Q: What does hybrid DFT (HSE06) give for InAsTe3 (P21/c, No. 14)?
A: The formation energy is -0.12 eV per atom.

Task: estimate the the Boltzmann equation for a metal (r2SCAN, scaled by Ziman's formula, with PBEsol's spin-orbit correction) result for ThRu3C (Pm-3m, No. 221).
Answer: r2SCAN Ziman electron-phonon resistivity at 77 K, SOC-corrected where applicable 1.97 μΩ cm

Task: estimate the DFT (r2SCAN) result for SrPdAu4 (P-6m2, No. 187).
Answer: calculated energy gap 0.00 eV

Task: estimate the a photodiode's simulation (drift-diffusion, with HSE06's gap and AMSET on r2SCAN's bands) result for NbTe4Br (C2/c, No. 15).
Answer: photodetector bandwidth 0.96 GHz, product of 3 dB bandwidth and QE 0.96 GHz, saturation current density J_sat 83.6 A/cm² and quantum efficiency under 355 nm illumination 100 %